Compound & Space group & Theory & Remark & Energy of mixing from PbO2 and PbS2 in the Pbcn structure [meV/atom] \\
\hline
triclinic O$_{5}$Pb$_{4}$S$_{3}$ & P1 & rev-vdW-DF2 & doubtful: it includes the strain energy of another functional's geometry & 234.2 \\